DFT results

Compound, System, Functional, Remark, Result
attack of HF2⁻ on SiF3-CH2SiH3 (a cluster representing SiC or SiCO) with Si–C cleavage in water, "3 further explicit waters, etchant at 1 mol/L, associative path", PBE0-D3(BJ)/SMD//B3LYP-D4, this method missed its lab check; the change with temperature is unreliable, "log₁₀(k_TST/s⁻¹) per bond (80 °C, [etchant] = 1 M) -5.1"
H2PO4⁻-mediated Al–O bond cleavage in the Al(OH)2(H2O)-OSi(OH)3 cluster model of aluminum silicate in aqueous solution, "3 further explicit waters, etchant at 1 mol/L, a path on which the metal first binds the new group", ωB97M-V/C-PCM//B3LYP-D4, "this method missed its lab check; the change with temperature is unreliable; the metal has fewer neighbors than in many solids, so may react far more easily than its film; the metal may hold too few waters; ωB97M-V's barriers on metals are below measured ones; forms with a further bridge, which can be much lower, were left out", "log₁₀(k_TST/s⁻¹) per bond (80 °C, [etchant] = 1 M) 4.5; log₁₀(k_TST/s⁻¹) per bond (160 °C, [etchant] = 1 M) 6.0"
HF2⁻-induced Si–Si cleavage of Si(SiH3)2(OH)-SiH3 in water (cluster model for Si), "no further explicit waters, etchant at 1 mol/L, associative path", r2SCAN-D4/SMD//B3LYP-D4, "this method missed its lab check; the change with temperature is unreliable; with so few waters the separated reactants lie too high, so the etchant seems too reactive", "log₁₀(k_TST/s⁻¹) per bond (80 °C, [etchant] = 1 M) 2.5"
the aqueous cleavage of the Si-N bond of Si(NH2)2(OH)-NHSiH3 (a cluster model of silicon nitride) by H2PO4⁻, "3 further explicit waters, etchant at 1 mol/L, associative path", ωB97M-V/C-PCM//B3LYP-D4, this method missed its lab check; the change with temperature is unreliable; ωB97M-V's Si-N barriers are far below those from measured etch rates, "log₁₀(k_TST/s⁻¹) per bond (80 °C, [etchant] = 1 M) 3.9; log₁₀(k_TST/s⁻¹) per bond (160 °C, [etchant] = 1 M) 3.7"
acid-assisted Si–F hydrolysis of Si(OH)2F-F in water (acid: H3O⁺), "3 further explicit waters, etchant at 1 mol/L, associative path", DLPNO-CCSD(T)/CBS//B3LYP-D4 plus ωB97M-V/SMD solvation, "this method missed its lab check; the change with temperature is unreliable; probably too high, as the hydronium must stay beside the bond", "log₁₀(k_TST/s⁻¹) per bond (80 °C, [etchant] = 1 M) -4.1; log₁₀(k_TST/s⁻¹) per bond (160 °C, [etchant] = 1 M) -3.1"
"TiF3–OTi(OH)3 + H2O (aqueous Ti–O cleavage, TiO2 cluster model)", "3 further explicit waters, in pure water, hydrolysis", r2SCAN-D4/SMD//B3LYP-D4, "this method missed its lab check; the change with temperature is unreliable; the metal has fewer neighbors than in many solids, so may react far more easily than its film; the metal may hold too few waters; ωB97M-V's barriers on metals are below measured ones; forms with a further bridge, which can be much lower, were left out", log10 of the per-bond transition state theory rate in s⁻¹ at 80 °C in pure H2O 4.6; log10 of the per-bond transition state theory rate in s⁻¹ at 160 °C in pure H2O 5.9
aqueous cleavage of the Si-Si bond of SiH3-SiH3 (a cluster model of silicon) by HF with HCl, "3 further explicit waters, etchant at 1 mol/L, its parts already together, direct path with no adduct", LC-ωPBE-D3(BJ)/SMD//B3LYP-D4, this method missed its lab check; the change with temperature is unreliable, log10(k_Eyring/s⁻¹) per bond at 80 °C with 1 mol/L pre-associated etchant -6.5
cleavage of the Si–O bond in the Ti silicate model cluster Si(OH)3-OTi(OH)3 by aqueous HF in the presence of H3O⁺, "3 further explicit waters, etchant at 1 mol/L, its parts already together, associative path", r2SCAN-D4/SMD//B3LYP-D4, "this method missed its lab check; the change with temperature is unreliable; the metal has fewer neighbors than in many solids, so may react far more easily than its film; the metal may hold too few waters; forms with a further bridge, which can be much lower, were left out", log10(k_Eyring/s⁻¹) per bond at 80 °C with 1 mol/L pre-associated etchant 5.6
H2SO4-assisted hydrolysis of the Si–N bond in the silicon nitride cluster model Si(NHSiH3)2F-NHSiH3 in aqueous solution, "3 further explicit waters, etchant at 1 mol/L, its parts already together, associative path", r2SCAN-D4/SMD//B3LYP-D4, this method missed its lab check; the change with temperature is unreliable; ωB97M-V's Si-N barriers are far below those from measured etch rates, log10(k_Eyring/s⁻¹) per bond at 80 °C with 1 mol/L pre-associated etchant 3.7; log10(k_Eyring/s⁻¹) per bond at 160 °C with 1 mol/L pre-associated etchant 4.7
Si-N bond breaking in silicon nitride (modeled by the cluster SiF3-NHSiH3) by an aqueous etchant of HF plus HCl, "3 further explicit waters, etchant at 1 mol/L, its parts already together, associative path", ωB97M-V/C-PCM//B3LYP-D4, this method missed its lab check; the change with temperature is unreliable; ωB97M-V's Si-N barriers are far below those from measured etch rates, log10(k_Eyring/s⁻¹) per bond at 80 °C with 1 mol/L pre-associated etchant 3.0
B-O bond-breaking step in the etching of borosilicate glass by aqueous HF + H3O⁺ (cluster model BF2-OSi(OH)3), "3 further explicit waters, etchant at 1 mol/L, its parts already together, associative path", LC-ωPBE-D3(BJ)/SMD//B3LYP-D4, "this method missed its lab check; the change with temperature is unreliable; rough, as its top isn't a saddle", log10(k_Eyring/s⁻¹) per bond at 80 °C with 1 mol/L pre-associated etchant 3.4
aqueous cleavage of the Si-Si bond of SiH2-SiH2 in the ring SiH2(SiH2)5 (a cluster model of amorphous silicon) by water, "3 further explicit waters, in pure water, associative path", PBE0-D3(BJ)/SMD//B3LYP-D4, this method missed its lab check; the change with temperature is unreliable, log10 of the per-bond transition state theory rate in s⁻¹ at 80 °C in pure H2O -6.6; log10 of the per-bond transition state theory rate in s⁻¹ at 160 °C in pure H2O -4.6
Ge–Ge bond scission by OH⁻ in water for the germanium model cluster Ge(GeH3)3–GeH3, "3 further explicit waters, etchant at 1 mol/L, direct path with no adduct", PBE0-D3(BJ)/SMD//B3LYP-D4, this method missed its lab check; the change with temperature is unreliable; ωB97M-V's barriers for Ge and SiGe are far above those from measured etch rates, "log₁₀(k_TST/s⁻¹) per bond (80 °C, [etchant] = 1 M) -6.2"
Si–N bond cleavage in Si(CH3)2(NH2)-NHSiH3 (a cluster model of SiCN) by HF together with H3O⁺ in aqueous solution, "3 further explicit waters, etchant at 1 mol/L, its parts already together, associative path", PBE0-D3(BJ)/SMD//B3LYP-D4, this method missed its lab check; the change with temperature is unreliable; ωB97M-V's Si-N barriers are far below those from measured etch rates, log10(k_Eyring/s⁻¹) per bond at 80 °C with 1 mol/L pre-associated etchant 7.9
aqueous oxidation of the Si-Si bond of Si(GeH3)(SiH3)(OH)-SiH3 (a cluster model of SiGe) by peracetic acid, "3 further explicit waters, etchant at 1 mol/L, multistep oxidation", PBE0-D3(BJ)/SMD//B3LYP-D4, this method missed its lab check; the change with temperature is unreliable, "log₁₀(k_TST/s⁻¹) per bond (80 °C, [etchant] = 1 M) -0.8"
HF-assisted hydrolysis of the Si–Si bond in the silicon cluster model Si(OH)3-SiH3 in aqueous solution, "3 further explicit waters, etchant at 1 mol/L, associative path", ωB97M-V/C-PCM//B3LYP-D4, this method missed its lab check; the change with temperature is unreliable, "log₁₀(k_TST/s⁻¹) per bond (80 °C, [etchant] = 1 M) -5.4"
Si-Si scission by NH3(aq) (Si model cluster: Si(SiH3)2(OH)-SiH3), "3 further explicit waters, etchant at 1 mol/L, direct path with no adduct", PBE0-D3(BJ)/SMD//B3LYP-D4, this method missed its lab check; the change with temperature is unreliable, "log₁₀(k_TST/s⁻¹) per bond (80 °C, [etchant] = 1 M) -6.8"
the aqueous cleavage of the In-O bond of In(OH)2(H2O)-OSi(OH)3 (a cluster model of a silicate of In) by water, "3 further explicit waters, in pure water, hydrolysis", ωB97M-V/C-PCM//B3LYP-D4, "this method missed its lab check; the change with temperature is unreliable; the metal has fewer neighbors than in many solids, so may react far more easily than its film; the metal may hold too few waters; ωB97M-V's barriers on metals are below measured ones; forms with a further bridge, which can be much lower, were left out", log10 of the per-bond transition state theory rate in s⁻¹ at 80 °C in pure H2O 8.3; log10 of the per-bond transition state theory rate in s⁻¹ at 160 °C in pure H2O 9.1
cleavage of the In–N bond by HBr in water for the InCl2(H2O)-NH2 cluster model of InN, "3 further explicit waters, etchant at 1 mol/L, its parts already together, a path on which the metal first binds the new group", r2SCAN-D4/SMD//B3LYP-D4, "this method missed its lab check; the change with temperature is unreliable; the metal has fewer neighbors than in many solids, so may react far more easily than its film; the metal may hold too few waters; ωB97M-V's barriers on metals are below measured ones", log10(k_Eyring/s⁻¹) per bond at 80 °C with 1 mol/L pre-associated etchant 5.2
breaking of the Ti–O bond in the TiO2 model compound Ti(OH)3-OTi(OH)3 by the HO2⁻ ion (its O–O bond remaining unbroken) under aqueous conditions, "3 further explicit waters, etchant at 1 mol/L, a path on which the metal first binds the new group", PBE0-D3(BJ)/SMD//B3LYP-D4, "this method missed its lab check; the change with temperature is unreliable; the metal has fewer neighbors than in many solids, so may react far more easily than its film; the metal may hold too few waters; ωB97M-V's barriers on metals are below measured ones; forms with a further bridge, which can be much lower, were left out", "log₁₀(k_TST/s⁻¹) per bond (80 °C, [etchant] = 1 M) 5.1"
aqueous Si-H bond oxidation with AcOOH as the oxidant in the Si(GeH3)F2-H cluster used to model SiGe, "3 further explicit waters, etchant at 1 mol/L, multistep oxidation", PBE0-D3(BJ)/SMD//B3LYP-D4, this method missed its lab check; the change with temperature is unreliable, "log₁₀(k_TST/s⁻¹) per bond (80 °C, [etchant] = 1 M) 2.8"
cleavage of the Al–N bond by HF in water for the Al(OH)2(H2O)-NHAl(OH)2(H2O) cluster model of AlN, "3 further explicit waters, etchant at 1 mol/L, a path on which the metal first binds the new group", ωB97M-V/C-PCM//B3LYP-D4, "this method missed its lab check; the change with temperature is unreliable; the metal has fewer neighbors than in many solids, so may react far more easily than its film; the metal may hold too few waters; ωB97M-V's barriers on metals are below measured ones; forms with a further bridge, which can be much lower, were left out", "log₁₀(k_TST/s⁻¹) per bond (80 °C, [etchant] = 1 M) 6.9"
aqueous F⁻ attack on cluster-modeled low-k organosilicate (Si(CH3)3-OSiH3) with Si-O bond rupture, "3 further explicit waters, etchant at 1 mol/L, associative path", DLPNO-CCSD(T)/CBS//B3LYP-D4 plus ωB97M-V/SMD solvation, this method missed its lab check; the change with temperature is unreliable, "log₁₀(k_TST/s⁻¹) per bond (80 °C, [etchant] = 1 M) -2.6"
aqueous cleavage of the Si-Cl bond of Si(OSiH3)3-Cl (a cluster model of SiO2 with leftover Cl) by acid hydrolysis with H3O⁺, "3 further explicit waters, etchant at 1 mol/L, associative path", PBE0-D3(BJ)/SMD//B3LYP-D4, "this method missed its lab check; the change with temperature is unreliable; probably too high, as the hydronium must stay beside the bond", "log₁₀(k_TST/s⁻¹) per bond (80 °C, [etchant] = 1 M) -1.2; log₁₀(k_TST/s⁻¹) per bond (160 °C, [etchant] = 1 M) -0.8"